Cl2O2Pb2Sr in C2/m, #12 was studied in hybrid DFT (HSE06), where its computed band gap energy Eg of the free-standing monolayer equals 4.10 eV.
Germanium on the aluminum site complexed with zirconium on the aluminum site in w-aluminum nitride was studied in hybrid DFT (HSE06) (remark: shallow levels aren't counted), where its maximum stable charge equals 2 e.
Carbon on the nitrogen site in Ga2GeMgN4 in I-42m, #121 was studied in DD-RSH-CAM, where its (0/+) CTL above the VBM equals 0.41 eV, its (0/+) CTL below the CBM equals 3.54 eV, its (−/0) CTL above the VBM equals 2.25 eV and its (−/0) CTL below the CBM equals 1.70 eV.
A silicon-on-arsenic antisite defect in chalcopyrite cadmium silicon arsenide was studied in r2SCAN with HSE06 band edges, where its (−/0) CTL above the VBM equals 0.37 eV and its (−/0) CTL below the CBM equals 1.06 eV.
Within DFT (r2SCAN), the (010) surface of La3C3Cl2 in P21/c (ending in C over Cl) is found to have a directionally averaged tensile surface stress of 0.0 N/m.
Strontium on the silver site in AcAgCaTe3 in P2_1/m, #11 (under the most favorable growth conditions for the defect) was studied in r2SCAN+rVV10 with HSE06 band edges, where its E_f(q = +1, EF = E_VBM) equals 1.57 eV, its E_f(q = 0, EF = E_VBM) equals 3.02 eV and its E_f(q = -1, EF = E_VBM) equals 4.56 eV.
Within DFT (r2SCAN), the HfOZr(010) surface in P2_1/c, #14 (top layer a half-occupied layer of O, then HfZr) is found to have a workfunction of 3.84 eV.
Within r2SCAN+rVV10 with HSE06 band edges, holmium on the cadmium site in chalcopyrite cadmium tin arsenide (remark: 4f levels left out) is found to have a (0/+) CTL above the VBM of 0.27 eV and a (0/+) CTL below the CBM of 0.00 eV.
Within r2SCAN+U on a learned potential's paths, barium vacancy (Vac_Ba) diffusion in Ba3O7V2 in I4/mmm, #139 (ion charge: 2, path: the easiest) is found to have a migration barrier of 2.41 eV.
the AgAl4InTe8(001) surface in C2, #5 (top layer Te, then AgAl, from the bulk band edges) was studied in hybrid DFT (HSE06), where its electron affinity (EA) equals 4.97 eV.
Within r2SCAN with HSE06 band edges, an oxygen interstitial in aluminum orthovanadate in P-1, #2 (under the most favorable growth conditions for the defect) is found to have an E_f(q = +3, EF = E_VBM) of 0.65 eV, an E_f(q = +2, EF = E_VBM) of 0.87 eV, an E_f(q = +1, EF = E_VBM) of 1.40 eV, an E_f(q = 0, EF = E_VBM) of 2.58 eV, an E_f(q = -1, EF = E_VBM) of 5.09 eV and an E_f(q = -2, EF = E_VBM) of 7.79 eV.
An oxygen divacancy in monoclinic hafnium dioxide was studied in DFT (r2SCAN), where its energy of the lowest-lying structure found with net charge +4 and pair distance 3.95 Å, referenced to the closest pair equals -0.35 eV, its energy of the lowest-lying structure found with net charge +4 and pair distance 3.99 Å, referenced to the closest pair equals -0.52 eV, its energy of the lowest-lying structure found with net charge +4 and pair distance 4.76 Å, referenced to the closest pair equals -0.21 eV and its energy of the lowest-lying structure found with net charge +4 and pair distance 4.99 Å, referenced to the closest pair equals 0.06 eV.
Within hybrid DFT (HSE06), calcium bromide iodide in P2_1/m, #11 is found to have a computed band gap energy Eg of the free-standing monolayer of 5.27 eV.
Within r2SCAN with HSE06 band edges, a selenium-on-zinc antisite defect in ordered Cd0.25Zn0.75Se in P-43m, #215 (under the most favorable growth conditions for the defect) (remark: further charges may be stable) is found to have an E_f(q = +2, EF = E_VBM) of 0.92 eV, an E_f(q = +1, EF = E_VBM) of 1.07 eV, an E_f(q = 0, EF = E_VBM) of 1.63 eV, an E_f(q = -1, EF = E_VBM) of 3.42 eV and an E_f(q = -2, EF = E_VBM) of 5.07 eV.
Within hybrid DFT (HSE06), hydrogen at an interstitial site in alpha-aluminium oxide in R-3c, #167 (remark: shallow levels aren't counted) is found to have a maximum stable charge of 1 e and a min. stable charge state of -1 e.
Within r2SCAN with HSE06 band edges, hydrogen at an interstitial site in cesium hexafluoroantimonate in R-3, #148 (under the most favorable growth conditions for the defect) (remark: further charges may be stable) is found to have an E_f(q = +1, EF = E_VBM) of -3.56 eV, an E_f(q = 0, EF = E_VBM) of 2.01 eV and an E_f(q = -1, EF = E_VBM) of 7.89 eV.
Diffusion of interstitial copper in lanthanum aluminum oxide (rhombohedral, charge state +2, unpaired electrons: 1) was studied in RPA+ on HSE06's orbitals (remark: this method missed its lab check), where its ΔEm for three-dimensional migration equals 2.19 eV.
A random solid solution of Ta0.5Hf0.5Al3 in I4/mmm, #139 was studied in DFT (r2SCAN), where its E_mix equals 1.4 meV/atom, its enthalpic interaction parameter equals 0.022 eV per shared site, its calculated density equals 6.64 g cm⁻³ and its excess volume over the linear Vegard interpolation between end members equals -0.1 %.
the alpha-cobalt sulphate(110) surface (top layer a half-occupied layer of Co, then O, from the bulk band edges) was studied in r2SCAN+U, where its electron affinity (EA) equals 3.49 eV.
Lithium on the calcium site in Ca2GeMg2Si in P4mm, #99 (1b site (0.5, 0.5, 0.31)) was studied in hybrid DFT (HSE06), where its (−/0) CTL above the VBM equals 0.01 eV and its (−/0) CTL below the CBM equals 0.48 eV.
Hydrogen at an interstitial site in Nb2Pd3Se8 in Pbam, #55 was studied in r2SCAN with HSE06 band edges, where its (0/+) CTL above the VBM equals 0.88 eV and its (0/+) CTL below the CBM equals 0.13 eV.
A (010)-oriented surface of gunningite (ZnSO4·H2O) (top layer a half-occupied layer of Zn, then 2 O) was studied in DFT (r2SCAN), where its directionally averaged tensile surface stress equals -0.9 N/m.
An aluminum-on-yttrium antisite defect in Al3N4Y in Cm, #8 was studied in DD-RSH-CAM, where its zero-phonon line for electron capture in charge state +1 equals 3.50 eV, its relaxation energy for electron capture in charge state +1 equals 0.97 eV, its average phonon energy for electron capture in charge state +1 equals 70 meV, its lower limit on the Huang–Rhys factor for electron capture by a center of charge +1 equals 13.8, its classical electron capture barrier for charge state +1 equals 1.66 eV and its emission peak energy for radiative electron capture in charge state +1 equals 2.54 eV.
Within DFT (r2SCAN), CoCu3Al4 in P4/mmm is found to have a shortest Co–Al distance of 2.46 angstrom and a shortest Cu–Al distance of 2.54 angstrom.
the In3Ni2Y3(10-10) surface in P-62m, #189 (top layer a half-occupied layer of YIn, then In) was studied in DFT (r2SCAN), where its surface energy σ equals 1.17 J/m2.
Within DFT (r2SCAN), the AlGaPt4Sc2(10-10) surface in P-3m1, #164 (top layer ScPt2, then ScPt2 and, on the other side, top layer GaAl, then ScPt2) is found to have a γ_avg of 1.68 J/m2 and an isotropic part of the mean tensile surface stress of 0.5 N/m.
Within DFT (r2SCAN), the zirconium monosulfide(001) surface in P4/nmm, #129 (top layer S, then Zr) is found to have a workfunction of 3.35 eV.
A boron–nitrogen divacancy in boron nitride in F-43m, #216 was studied in hybrid DFT (HSE06) (remark: v_B(-3) may not be converged; v_N can rearrange into a lower defect), where its binding energy of the complex (n-type limit, EF = Ec, positive = bound) equals 1.85 eV.
Within DFT (r2SCAN), Ga and Ni on each other's sites in Hf6NiGa2 in P-62m (charge: 0) is found to have a swap energy ΔE_swap for two nearby atoms of 1.26 eV.
the ordered Ge0.5Si0.5S2(110) surface in I-4, #82 (top layer Ge, then S and, on the other side, top layer S, then SiS2) was studied in DFT (r2SCAN), where its γ_avg equals 0.60 J/m2, its energy of occupied surface states above the valence band maximum equals 1.08 eV, its E_CBM − ESS (lowest unoccupied surface state) equals 0.35 eV and its isotropic part of the mean tensile surface stress equals 0.1 N/m.
the N6Sc5Y(111) surface in C2/m, #12 (top layer Sc2N2, then Sc2N2, from the bulk band edges) was studied in hybrid DFT (HSE06), where its VBM depth below vacuum equals 4.21 eV.
Thulium on the cadmium site in ordered CdTe0.75S0.25 in Pmm2, #25 (1b lattice site, (x, y, z) = (0, 0.5, 0.06), growth limit where this defect forms most easily) was studied in r2SCAN+rVV10 with HSE06 band edges, where its formation energy for EF in the middle of the band gap equals 1.28 eV.